Computed values

r2SCAN meta-GGA gives the BaAu2GaGe(100) surface [P4/nmm, no. 129] (film 9.2 angstroms in thickness) a mean density of states in a window of roughly ±0.2 eV centred on E_F of 0.525 states/eV per atom. PET-OMat-S (machine-learned potential) gives Ti5Mn4Cu [P4/mmm, no. 123] a minimum optical phonon frequency ω_min at the Γ point (imaginary modes negative) of 49.37 cm^-1.